{"compound": "a-InGaO (In:Ga = 1:5)", "system": "O atom (bonded to 4 Ga; 3.01 Å from the defect) at interstitial H (charge +1; as a hydroxyl; nearest metals Ga at 2.4 Å, Ga at 2.5 Å, Ga at 2.9 Å, In at 3.0 Å and Ga at 3.1 Å)", "method": "LAK on r2SCAN geometries", "remark": "such values missed their lab check; a learned potential made the glass; includes a lasting rearrangement of the glass; the sign means little, as η is near 1", "quadrupole coupling C_Q of ¹⁷O [MHz]": -2.73}
{"compound": "a-InGaO (In:Ga = 1:2)", "system": "O atom (bonded to 2 In and 1 Ga; 2.76 Å from the defect) at an O vacancy (charge 0; the missing O was bonded to 1 In and 2 Ga; nearest metals Ga at 1.7 Å, In at 1.8 Å, Ga at 2.4 Å, Ga at 3.4 Å and Ga at 3.4 Å)", "method": "LAK on r2SCAN geometries", "remark": "such values missed their lab check; a learned potential made the glass; it may ionize in a larger cell", "quadrupole coupling C_Q of ¹⁷O [MHz]": 4.06}
{"compound": "amorphous mixed oxide of indium, gallium and zinc in the atomic proportions 2:1:3", "system": "O atom (bonded to 1 In, 1 Ga and 1 Zn; 2.93 Å from the defect) at interstitial H (charge -1; as a hydroxyl; nearest metals Zn at 2.5 Å, Zn at 2.6 Å, In at 2.8 Å, Ga at 3.0 Å and In at 3.2 Å)", "method": "r2SCAN meta-GGA", "remark": "such values missed their lab check; a learned potential made the glass; it may ionize in a larger cell; metals trap two of the electrons, and in HSE06 such forms are almost never as stable as charge +1; includes a lasting rearrangement of the glass", "quadrupole coupling C_Q of ¹⁷O [MHz]": 4.73, "field-gradient asymmetry η": 0.86}
{"compound": "amorphous mixed oxide of indium, gallium and zinc in the atomic proportions 1:2:1", "system": "O atom (bonded to 2 Ga and 1 Zn; 2.48 Å from the defect) at an O vacancy holding two H (charge 0; as two H on metals; the missing O was bonded to 2 In, 1 Ga and 1 Zn; nearest metals Zn at 2.1 Å, In at 2.2 Å, Ga at 2.3 Å, In at 2.4 Å and In at 3.3 Å)", "method": "LAK on r2SCAN geometries", "remark": "such values missed their lab check; a learned potential made the glass", "quadrupole coupling C_Q of ¹⁷O [MHz]": 3.79}
{"compound": "a-GaZnO (Ga:Zn = 1:2)", "system": "O atom (bonded to 2 Ga and 1 Zn; 2.88 Å from the defect) at an O vacancy (charge +2; the missing O was bonded to 2 Ga and 2 Zn; nearest metals Zn at 2.1 Å, Ga at 2.5 Å, Ga at 2.6 Å, Ga at 2.6 Å and Zn at 2.7 Å)", "method": "HSE06 on r2SCAN geometries", "remark": "such values missed their lab check; a learned potential made the glass", "quadrupole coupling C_Q of ¹⁷O [MHz]": 4.78}
{"compound": "amorphous mixed oxide of indium, gallium and zinc in the atomic proportions 1:4:1", "system": "O atom (bonded to 1 In and 2 Ga; 3.55 Å from the defect) at an O vacancy with one H 2.6 Å away (charge -1; as H on metal; the missing O was bonded to 1 In and 2 Ga; the metals nearest to the vacant site are Ga at 1.4 Å, In at 1.9 Å, Ga at 2.1 Å, Zn at 3.1 Å and Ga at 3.4 Å)", "method": "HSE06 on r2SCAN geometries", "remark": "such values missed their lab check; a learned potential made the glass; metals trap two of the electrons, and in HSE06 such forms are almost never as stable as charge +1", "quadrupole coupling C_Q of ¹⁷O [MHz]": 5.60}
{"compound": "a-InGaZnO4 (cooling rate 3 K/ps)", "system": "O atom (bonded to 2 Ga and 1 Zn at 1.85 to 2.04 Å), pristine structure from quench run 6", "method": "r2SCAN with semicore states", "remark": "such values missed their lab check; a learned potential made the glass", "quadrupole coupling C_Q of ¹⁷O [MHz]": 4.62}
{"compound": "amorphous Ga-Zn oxide (Ga:Zn = 5:1)", "system": "O atom (bonded to 3 Ga and 1 Zn; 3.66 Å from the defect) at an O vacancy with one H 2.4 Å away (charge -1; as H on metal; the missing O was bonded to 3 Ga; the metals nearest to the vacant site are Ga at 1.5 Å, Ga at 1.7 Å, Ga at 2.1 Å, Ga at 3.1 Å and Zn at 3.4 Å)", "method": "r2SCAN meta-GGA", "remark": "such values missed their lab check; a learned potential made the glass; metals trap two of the electrons; the sign means little, as η is near 1", "quadrupole coupling C_Q of ¹⁷O [MHz]": 1.39, "field-gradient asymmetry η": 0.98}
{"compound": "a-InZnO (In:Zn = 1:5)", "system": "O atom (neighbours Zn at 1.91 Å (which has 4 O), Zn at 1.92 Å (4 O), Zn at 1.95 Å (4 O), Zn at 2.49 Å (5 O); 2.72 Å from the defect) at interstitial H (charge -1; as H on metal; nearest metals Zn at 1.6 Å, Zn at 1.9 Å, Zn at 2.1 Å, Zn at 3.0 Å and Zn at 3.1 Å)", "method": "HSE06 on r2SCAN geometries", "remark": "such values missed their lab check; a learned potential made the glass; usually not the lowest form at this charge", "quadrupole coupling C_Q of ¹⁷O [MHz]": -3.93, "field-gradient asymmetry η": 0.67}
{"compound": "a-GaZnO (Ga:Zn = 1:5)", "system": "O atom (bonded to 4 Zn at 1.94 to 2.16 Å), pristine structure from quench run 7", "method": "LAK on r2SCAN geometries", "remark": "such values missed their lab check; a learned potential made the glass", "quadrupole coupling C_Q of ¹⁷O [MHz]": 2.39}
{"compound": "amorphous mixed oxide of indium, gallium and zinc in the atomic proportions 1:1:2", "system": "O atom (bonded to 1 In and 3 Zn; 3.07 Å from the defect) at an O vacancy holding one H (charge -1; as H on metal; the missing O was bonded to 2 In and 2 Zn; nearest metals Zn at 1.9 Å, In at 2.1 Å, Zn at 2.7 Å, In at 3.0 Å and Ga at 3.2 Å)", "method": "LAK on r2SCAN geometries", "remark": "such values missed their lab check; a learned potential made the glass; metals trap two of the electrons, and in HSE06 such forms are almost never as stable as charge +1", "quadrupole coupling C_Q of ¹⁷O [MHz]": 2.88}
{"compound": "amorphous mixed oxide of indium, gallium and zinc in the atomic proportions 3:1:1", "system": "O atom (bonded to 2 In and 1 Zn; 3.52 Å from the defect) at an O vacancy with one H 3.9 Å away (charge -1; as H on metal; the missing O was bonded to 2 In and 1 Zn; the metals nearest to the vacant site are Ga at 1.1 Å, Zn at 1.8 Å, Zn at 2.0 Å, In at 3.3 Å and Zn at 3.4 Å)", "method": "HSE06 on r2SCAN geometries", "remark": "such values missed their lab check; a learned potential made the glass; it may ionize in a larger cell; metals trap two of the electrons, and in HSE06 such forms are almost never as stable as charge +1", "quadrupole coupling C_Q of ¹⁷O [MHz]": 4.63}